| formula | case | theory | remark | reaction threshold energy from thermochemistry at 0 K [eV] |
|---|---|---|---|---|
| the gas-phase dissociative electron attachment e⁻ + CBrI3 → CI3 + Br⁻ | - | ωB97M-V//ωB97X-D3(BJ) | not checked against measurements | -1.09 |
| gas-phase dissociative ionization e⁻ + Hdmap → dmap + H⁺ + 2 e⁻ | parent molecule: 1-dimethylamino-2-propanol, dmap: 1-dimethylamino-2-propoxyl radical | PBE0-D3(BJ)//ωB97X-D3(BJ) | - | 17.84 |
| gas-phase ion-pair formation e⁻ + ZrCl3(OSiMe3) → ZrCl2(OSiMe3)⁺ (rearranged) + Cl⁻ + e⁻ | - | ωB97M-V//ωB97X-D3(BJ) | not checked against measurements | 8.10 |
| gas-phase dissociative ionization e⁻ + InCl3(NMe3) → InCl3 + NMe3⁺ + 2 e⁻ | - | ωB97M-V//ωB97X-D3(BJ) | not checked against measurements | 9.31 |
| electron-attachment-induced cleavage of vapor-phase SnOCl into neutral SnO and the atomic chlorine anion | - | B2GP-PLYP-D3(BJ)//ωB97X-D3(BJ) | not checked against measurements | -1.87 |
| gas-phase dissociative ionization e⁻ + WF5(NHtBu) → WF4(NHtBu)⁺ + F + 2 e⁻ | - | r²SCAN-D4//ωB97X-D3(BJ) | not checked against measurements | 12.21 |
| gas-phase dissociative electron attachment e⁻ + ZnMe(OSiH3) → Zn(OSiH3) + CH3⁻ | - | CCSD(T)//ωB97X-D3(BJ) | not checked against measurements | 3.30 |
| the gas-phase dissociative ionization e⁻ + RuH(PF3)3 → Ru(PF3)3⁺ + H + 2 e⁻ | - | PBE0-D3(BJ)//ωB97X-D3(BJ) | not checked against measurements | 10.06 |
| the gas-phase dissociative electron attachment e⁻ + Ca(allyl)2 → Ca(allyl) + allyl⁻ | - | CCSD(T)//ωB97X-D3(BJ) | not checked against measurements | 2.10 |
| gas-phase dissociative ionization e⁻ + InH3(NMe3) → InH2(NMe3) + H⁺ + 2 e⁻ | - | CCSD(T)//ωB97X-D3(BJ) | not checked against measurements | 16.80 |
| the gas-phase dissociative electron attachment e⁻ + SbMe2(NHMe) → SbMe2 + NHMe⁻ | - | CCSD(T)//ωB97X-D3(BJ) | not checked against measurements | 2.10 |
| dipolar dissociation (DD) channel e⁻ + P(SH)3 → [SH]⁻ + [P(SH)2]⁺ + e⁻ (gas phase) | - | CCSD(T)//ωB97X-D3(BJ) | not checked against measurements | 7.69 |
| the gas-phase ion-pair formation e⁻ + Ca(OH)2 → Ca(OH)⁺ + OH⁻ + e⁻ | - | CCSD(T)//ωB97X-D3(BJ) | not checked against measurements | 8.48 |
| gas-phase dissociative electron attachment e⁻ + MeSH → CH2SH⁻ + H | parent molecule: methanethiol | CCSD(T)//ωB97X-D3(BJ) | not checked against measurements | 3.47 |
| gas-phase ion-pair formation e⁻ + MoCpH(CO)3 → MoCp(CO)3⁺ + H⁻ + e⁻ | - | r²SCAN-D4//ωB97X-D3(BJ) | not checked against measurements | 9.58 |
| the gas-phase dissociative ionization e⁻ + InCl2(NMe3) → InCl(NMe3)⁺ + Cl + 2 e⁻ | - | PBE0-D3(BJ)//ωB97X-D3(BJ) | not checked against measurements | 10.11 |